{"formula": "zirconium triselenide", "sg": "P2₁/m, monoclinic", "case": "biaxially strained by +3% in the (001) plane", "xc": "r²SCAN+D3(BJ)", "strain energy per atom [meV per atom]": 15.81, "average in-plane stress (tensile positive) [GPa]": 3.345}
{"formula": "Li2CrOCl5", "sg": "Cm", "xc": "HSE06", "remark": "without LO-TO splitting", "highest Γ-point phonon frequency [cm^-1]": 1107}
{"formula": "Be₄CdZn₃Se₈", "sg": "P3m1, trigonal", "xc": "PET-MAD-S 1.6 (machine-learned potential)", "VRH shear modulus G [GPa]": 34.25, "Hill-averaged Young's modulus [GPa]": 87.18, "elastic stiffness coefficient c11 [GPa]": 107.0, "elastic stiffness coefficient c12 [GPa]": 42.17, "elastic stiffness coefficient c13 [GPa]": 32.59, "elastic stiffness coefficient c33 [GPa]": 149.7}
{"formula": "BePb₃S₄", "sg": "C2/m, monoclinic", "xc": "PET-OMat-S (machine-learned potential)", "volume [A^3/atom]": 27.2}
{"formula": "Ga₄AlBN₆", "sg": "R3, rhombohedral", "case": "under uniaxial strain of -1% in the [0001] direction", "xc": "DD-r²SCANH", "calculated minimum vertical band gap [eV]": 4.781}
{"formula": "Sn₃GeSi", "sg": "R3m, rhombohedral", "case": "applied [11̄00]–[0001] shear of +5.4%", "xc": "r²SCAN+rVV10", "calculated VBM–CBM gap [eV]": 0.00}
{"formula": "PtPdIn", "sg": "C2/m, monoclinic", "xc": "r²SCAN", "cell parameter a [Å]": 8.741, "length of lattice vector b [Å]": 4.133, "unit-cell edge length c [Å]": 5.670, "D_calc [g cm⁻³]": 13.88, "average nearest-neighbor distance ⟨dNN⟩ [Å]": 2.769, "cell angle beta (conventional cell) [deg]": 103.5}
{"formula": "LaInSe₂", "sg": "P2₁, monoclinic", "xc": "r²SCAN", "volume [A^3/atom]": 27.5}
{"formula": "MoSiC₂", "sg": "R3m, rhombohedral", "xc": "PBEsol+DMFT", "largest long-lived d-shell local moment in the paramagnetic state [μB]": 0.154, "largest instantaneous d-shell magnetic moment [μB]": 1.751, "m*/m_band": 1.152}
{"formula": "HgZnSe₂", "sg": "P4̄m2, tetragonal", "xc": "Stillinger-Weber (force field)", "remark": "without LO-TO splitting", "highest Γ-point phonon frequency [cm^-1]": 310}
{"formula": "Ag8SF6", "sg": "R-3", "xc": "HSE06", "calculated VBM–CBM gap [eV]": 1.12}
{"formula": "BaCaPd₄Zn₄", "sg": "Cmmm, orthorhombic", "xc": "GGA-PBEsol", "D(E) averaged from about 0.4 eV below to about 0.4 eV above EF [states/eV per atom]": 0.379, "VRH shear modulus G [GPa]": 19.36, "Hill-averaged Young's modulus [GPa]": 53.74, "highest Gamma-point phonon wavenumber of the calculated cell [cm^-1]": 208.1, "CaPd₂Zn₂–BaPd₂Zn₂ mixing energy (I4/mmm endmembers as reference) [meV per atom]": 13.82, "ν (Hill average)": 0.388}
{"formula": "Cs2CaZn2Se3S", "sg": "Cm", "case": "on the lattice of Cs2SrZn2Se3S", "xc": "GGA-PBEsol", "calculated minimum vertical band gap [eV]": 1.875}
{"formula": "CaAg₂In", "sg": "Fm3̄m, cubic", "case": "under 6 GPa pressure", "xc": "PET-MAD-S 1.6 (machine-learned potential)", "volume [A^3/atom]": 19.7}
{"formula": "Sn6SiO8", "sg": "F-43m", "xc": "HSE06", "formation enthalpy [eV per atom]": -1.59}
{"formula": "Ni₆BSi₂", "sg": "P6̄2m, hexagonal", "xc": "HSE06", "calculated VBM–CBM gap [eV]": 0.00}
{"formula": "Mg₂In₃GaO₈", "sg": "R3̄m, rhombohedral", "case": "biaxially strained by -2.4% in the (112̄0) plane", "xc": "GGA-PBEsol", "calculated VBM–CBM gap [eV]": 2.08}
{"formula": "SnGe₃Se₄", "sg": "P3m1, trigonal", "xc": "BEEF-vdW", "remark": "doubtful: it relaxed to a cell whose proportions differ from the given one's by over 8%", "volume [A^3/atom]": 30.1}
{"formula": "Rn", "sg": "P6₃/mmc, hexagonal", "case": "under 3 GPa pressure", "xc": "HSE06+D3", "calculated VBM–CBM gap [eV]": 5.73}
{"formula": "GaAlIn2PAs3", "sg": "Pmm2", "xc": "AM05", "volume [A^3/atom]": 24.8}
{"formula": "RhPt₅", "sg": "Cmmm, orthorhombic", "xc": "LDA", "calculated VBM–CBM gap [eV]": 0.00}
{"formula": "barium cyanamide", "sg": "R3̄m, rhombohedral", "case": "biaxially strained by +0.5% in the (0001) plane", "xc": "r²SCAN", "volume [A^3/atom]": 20.6}
{"formula": "SrPt2Zn3", "sg": "P6/mmm", "xc": "HSE06", "lowest zone-center optical phonon frequency (negative if imaginary) [cm^-1]": 79.98}
{"formula": "ZrAgZn₂", "sg": "P4/mmm, tetragonal", "xc": "WC", "remark": "doubtful", "⟨vF⟩ [10⁵ m/s]": 3.327}